{"formula": "the gas-phase reaction HfCl4 + Si(NH2)(OSiH3)3 → Hf(NHSi(OSiH3)3)Cl3 + HCl", "case": "second reactant: a molecular model of an amino group on oxide; surface modeled: silicon oxynitride", "xc": "ωB97X-D3(BJ)", "length of the reacting Hf–Cl bond in the first reactant [Å]": 2.31, "Mayer bond order in reactant 1 of the Hf–Cl bond involved in the reaction": 1.17, "q(Hf) (Hirshfeld, reactant 1) [e]": 0.66, "internuclear distance of the reacting H–N bond in the second reactant [Å]": 1.01, "MBO of the reacting H–N bond in reactant 2": 0.93}
{"formula": "gaseous HfCl2(NMe2)", "case": "name: dichloro(dimethylamido)hafnium", "xc": "ωB97X-D3(BJ)", "distance from the hafnium centre to a ligand chlorine atom [Å]": 2.355, "R_Hf–N [Å]": 1.992, "θ(Cl–Hf–Cl) [degrees]": 128, "chlorine–hafnium–nitrogen angle [degrees]": 116}